Calculated properties

Q: What does HSE06-D3(BJ)//r²SCAN+rVV10 with a ωB97M-V cluster correction give for the reaction O-Sn(NMe2)(OH)2* + H2O → O-Sn(OH)3* + HNMe2 (co-reactant's ligand exchange; following O-H* + Sn(NMe2)4 → O-Sn(NMe2)3* + HNMe2 and then O-Sn(NMe2)3* + H2O → O-Sn(NMe2)2(OH)* + HNMe2 and then O-Sn(NMe2)2(OH)* + H2O → O-Sn(NMe2)(OH)2* + HNMe2; the grafted Sn is bonded to one O of the surface) on α-cristobalite SiO2(101) with 4.9 single silanols per nm² (1.63 nm² cell) (remark: r2SCAN+rVV10 missed its lab check on barriers)?
A: The barrier height ΔE‡ referenced to the adsorbed reactant state is 0.37 eV, the E(TS) − E(separated reactants) is -0.30 eV, the reverse activation barrier Ea,r with respect to the adsorbed products is 1.02 eV and the overall barrier Eb (biggest climb from any state to a downstream state, up to and including desorption) is 1.29 eV.

Task: estimate the r²SCAN+rVV10 result for the reaction N2H4 → NH2* + NH2* (dissociative adsorption) on bare Pd(111) (1.05 nm² cell) (remark: this method missed its lab check on barriers; r2SCAN+rVV10's magnetism here may be an artefact).
Answer: forward reaction barrier from the adsorbed state 0.94 eV, apparent barrier referenced to separated reactants -0.37 eV and reverse activation energy 1.75 eV

Q: What does HSE06-D3(BJ)//r²SCAN+rVV10 give for the etch step CHF3(g) → CHF2 (on 1 P) + F (on 1 Ga) (CHF3 breaking its C-F bond) on bare GaP(110) surface (1.25 nm² surface cell) (remark: not checked against measurements)?
A: The intrinsic barrier from the adsorbed state is 1.45 eV, the energy of the TS referenced to the separated reactants is 1.17 eV, the reverse activation energy is 2.04 eV and the highest overall barrier between any state and a later state on the energy profile is 1.45 eV.

Q: What does PBE0-D3(BJ) on r²SCAN+rVV10 geometries give for the reaction Ti-O + NH3 → Ti-NH2 + H-O of one molecule with one Ti-O bond in glassy TiSi2O6 (at the bond with the lowest-energy activated complex found) (remark: barely checked against measurements; a learned potential made the glass; probably about 0.2 eV too low, to judge by coupled cluster on molecules; the search is unsure in glasses with a metal; a higher saddle may lie on the way)?
A: The activation energy relative to the molecule's lowest-energy state next to the bond is 1.00 eV.

Task: estimate the rev-vdW-DF2 on r²SCAN+rVV10 geometries result for the reaction Ge-Ge + NH3 → Ge-NH2 + H-Ge of one molecule with one Ge-Ge bond in glassy GeSe (reaction at one typical bond 2.64 Å long, with 2 Se and 1 Ge around the attacked germanium and 2 Se and 2 Ge around the outgoing one, whose remaining bonds lie 109°, 111° and 131° from the reacting bond) (remark: barely checked against measurements; a learned potential made the glass; other bonds change too; probably about 0.2 eV too low, to judge by coupled cluster on molecules).
Answer: activation energy relative to the molecule's lowest-energy state next to the bond 1.85 eV

Task: estimate the RPBE//r²SCAN+rVV10 result for the etch step CH3Cl(g) → CH3 (on 1 O) + Cl (on 3 Y) (CH3Cl breaking its C-Cl bond) on bare bixbyite Y2O3(111) slab (1.94 nm² surface cell) (remark: not checked against measurements; a lower path may exist).
Answer: ΔE‡ relative to the adsorbed reactants 1.46 eV, ΔE‡ measured from the separated reactants 1.21 eV and reverse activation energy 3.41 eV

Q: What does HSE06-D3(BJ)//r²SCAN+rVV10 with a ωB97M-V cluster correction give for the reaction N-H* + Mg(EtCp)2 → N-Mg(EtCp)* + EtCpH (first ligand exchange) on β-Si3N4(0001) surface with 6.0 NH2/nm² and 6.0 NH/nm² (1.50 nm² supercell) (remark: r2SCAN+rVV10 missed its lab check on barriers)?
A: The barrier height ΔE‡ referenced to the adsorbed reactant state is 1.43 eV, the E(TS) − E(separated reactants) is 0.55 eV and the reverse activation barrier Ea,r with respect to the adsorbed products is 0.62 eV.

Q: What does rev-vdW-DF2//r²SCAN+rVV10 give for the reaction Si-H* + La(iPrCp)3 → Si-La(iPrCp)2* + iPrCpH (ligand exchange on a hydrogen-ended surface) on dimerized silicon (100)-(2×1) with one Si–H bond per dimer atom (1.18 nm² supercell) (remark: not checked against measurements; crowded by its periodic images)?
A: The barrier height ΔE‡ referenced to the adsorbed reactant state is 1.14 eV, the E(TS) − E(separated reactants) is 0.11 eV and the reverse activation barrier Ea,r with respect to the adsorbed products is 0.09 eV.

Task: estimate the r²SCAN+rVV10 result for the reaction Si-Si + H2S → Si-SH + H-Si of one molecule with one Si-Si bond in amorphous H12Si108 (a-Si:H, 10 at.% H) (for a typical Si–Si bond of 2.41 Å, with 4 Si neighbors on the attacked atom and 4 on the leaving atom, whose other bonds make angles of 90°, 107° and 118° with this bond) (remark: barely checked against measurements; a learned potential made the glass; probably about 0.2 eV too low, to judge by coupled cluster on molecules).
Answer: activation energy relative to the molecule's lowest-energy state next to the bond 1.22 eV

Task: estimate the rev-vdW-DF2//r²SCAN+rVV10 result for the reaction O-H* + Ti(C5Me5)(OMe)3 → O-Ti(C5Me5)(OMe)2* + MeOH (first ligand exchange) on (0001) surface of α-Al2O3, hydroxylated with 15.3 bridging OH per nm² (1.37 nm² supercell) (remark: r2SCAN+rVV10 missed its lab check on barriers).
Answer: barrier height ΔE‡ referenced to the adsorbed reactant state 1.23 eV, E(TS) − E(separated reactants) 0.28 eV and overall barrier Eb (biggest climb from any state to a downstream state, up to and including desorption) 1.23 eV

Task: estimate the RPBE//r²SCAN+rVV10 result for the reaction Si2H6(g) → SiH3* + SiH3* (dissociative adsorption; SiH3 goes to the Ge atom and SiH3 to the Ga atom) at the two atoms of one dimer (bare Ge and bare Ga) on otherwise H-saturated Ge(001)(2×1) (2.56 nm² surface cell) (remark: r2SCAN+rVV10 missed its lab check on barriers).
Answer: forward reaction barrier from the adsorbed state 0.73 eV, apparent barrier referenced to separated reactants 0.89 eV, reverse activation energy 1.57 eV and energetic span δE, max(Ej − Ei) with state j after state i 0.89 eV

Task: estimate the RPBE//r²SCAN+rVV10 result for the reaction Ti(NMe2)3* → Ti(NMe2)2* + NMe2* (further dissociation; following Ti(NMe2)4 → Ti(NMe2)3* + NMe2*; the grafted Ti is bonded to three Co of the surface) on uncovered Co(0001) surface (0.84 nm² surface cell) (remark: not checked against measurements).
Answer: energy barrier 1.65 eV and reverse activation energy 0.25 eV

Task: estimate the rev-vdW-DF2 on r²SCAN+rVV10 geometries result for the reaction Si-N + CH3OH → Si-OCH3 + H-N of one molecule with one Si-N bond in glassy Si2N2O (mean value for 3 representative bonds) (remark: barely checked against measurements; a learned potential made the glass; probably about 0.2 eV too low, to judge by coupled cluster on molecules; at some sites the attacked bond doesn't fully break; at some sites it includes the molecule's move from another atom, where it may react more easily).
Answer: activation energy relative to the molecule's lowest-energy state next to the bond 1.83 eV

Q: What does ωB97M-V//r²SCAN+rVV10 give for the reaction SiCl3* → SiCl2* + Cl* (further dissociation; following Si2Cl6 → SiCl3* + SiCl3*; the grafted Si is bonded to one O of the surface; SiCl3 = trichlorosilyl) on monoclinic-phase ZrO2(-111) with no adsorbates (1.33 nm² surface cell) (remark: not checked against measurements; the saddle covers only part of the step)?
A: The energy barrier is 0.79 eV and the reverse activation energy is 1.01 eV.

Q: What does HSE06-D3(BJ)//r²SCAN+rVV10 give for the ligand transfer F* + ZrCl4 → Cl* + ZrFCl3, which hands Cl to a top Li atom (originally bonded to 5 F) on LiF surface with (100) orientation (1.18 nm² surface cell) (remark: r2SCAN+rVV10 missed its lab check on barriers; no saddle was found)?
A: The intrinsic barrier from the adsorbed state is 1.27 eV.

Q: What does RPBE//r²SCAN+rVV10 give for the reaction GaCl2* + H* → GaCl* + HCl(g) (elimination from an adsorbed fragment; the group's Cl leaves with the other site's H) at two bonded surface atoms (In-H and N-GaCl2) on otherwise unpassivated InN(10-10) surface (1.61 nm² surface cell) (remark: not checked against measurements; the products lie above the transition state; the saddle covers only part of the step; the surface rearranged as it relaxed)?
A: The energy barrier is 0.36 eV and the max(Ej − Ei) over all states i and later states j of the reaction path, including the desorbed state is 1.27 eV.